free-standing (100) slab of polar orthorhombic (Pca21) Hf0.5Zr0.5O2 with 6 cation layers, polar along c, Hf and Zr ordered in alternate layers, after adsorption of 2 H2O on each face of the 26 Å² cell by HSE06 on r²SCAN+rVV10 geometries (remark: not checked against measurements; sensitive to the arrangement of H; the k-mesh can miss a band edge) -> EA (negative polar face) 1.55 eV
freestanding ZrO2 membrane with (011) faces and 12 cation layers, derived from the centrosymmetric Pbcn polymorph, indices defined for lattice constants 5.0, 5.6, 5.2 Å, nothing adsorbed by one-shot HSE06 on r²SCAN+rVV10 orbitals and geometries (remark: not checked against measurements; the Pbcn crystal isn't quite a minimum; it may have no barrier to the lower form; only metastable; the k-mesh can miss a band edge) -> χ (bulk CBM, two-surface average) 1.31 eV